PbTi3 [P63/mmc], (0001) surface, 7.0 Å film / DFT-LDA / γ$_{surf}$ 1.75 J m⁻²